gaseous MgH(OMe)⁺ (doublet, cation of: hydrido(methoxo)magnesium) was studied in ωB97X-D3(BJ), where its distance from the magnesium centre to a ligand hydrogen atom equals 1.653 Å, its r(Mg-O) equals 1.983 Å and its hydrogen–magnesium–oxygen angle equals 179 deg.